crystal  symmetry  theory  V/N [Å³ per atom]
carbon monoxide  F-43m, no. 216  LDA  9.7